First-principles data

compound; space group; functional; atomic volume [Å³ per atom]
In3P4Tl; P-43m, No. 215; r2SCAN+rVV10; 25.9
Cs2Tl8Al10HfGe9O40; P1; HSE06; 19.2
LaO4Pa; I4_1/amd, No. 141; r²SCAN; 14.0
AsGa5Te4; R3m, No. 160; HSE06+D3; 27.3
AlAs4SiTlZn; I-4, No. 82; r2SCAN+rVV10; 23.5
Ca4Pb3Tl; Im-3m, No. 229; GGA-PBEsol; 28.9
As8CdSi4Zn3; P-4, No. 81; r2SCANh; 22.0
Cu3AlTe4; Pmn21; r²SCAN; 26.1